DFT results

crystal & case & method & remark & charge state of lowest formation energy for E$_{F}$ at the WS$_{2}$ monolayer VBM [e] & ground-state defect charge q with ε$_{F}$ at the monolayer WS$_{2}$ conduction-band minimum [e] \\
\hline
O-Hf3 dangling bond near the amorphous-HfO$_{2}$/monolayer-WS$_{2}$ heterointerface & 1.5 Å into the amorphous HfO2 from interface 2 & HSE06+D3(BJ) & one site in one model; shallow levels aren't counted; the defect moves or rebonds away from this site & 1 & -1 \\